Calculated properties

When an N atom (in C6H19AlN3; bonded to 2 C and Al) of reacted Al(NMe2)3 (turned into C6H19AlN3 (with H from the slab, on O)) on OH-terminated α-cristobalite SiO2(101) bearing 4.9 single Si–OH groups per square nanometer (coverage 0.61 per nm²) is calculated with r2SCAN ΔSCF on r2SCAN+rVV10 geometries (remark: its lab check passed, but had no case like this; other products may be lower), the BE(N 1s) relative to E_vac of the surface prior to adsorption (single-line experimental calibration) is 403.26 eV.
When a surface N atom (bonded to Si, and to W of the adsorbate; accepting an H bond from N; level with the adsorbate-free surface's top heavy atom) beside the adsorbed product of the step N-WF5* + NH3 → N-WF4(NH2)* + HF (earlier: WF6 binds at N-H and loses F as HF) on (0001) face of beta-Si3N4 bearing 6.0 NH2 and 6.0 NH species per square nanometre (coverage 0.67 per nm²) is calculated with PBEsol ΔSCF on r2SCAN+rVV10 geometries (remark: its lab check passed, but had no case like this; the product may have lower forms), the BE(N 1s) relative to E_vac of the surface prior to adsorption (single-line experimental calibration) is 400.71 eV and the N 1s binding energy shift relative to the substrate peak is 0.16 eV.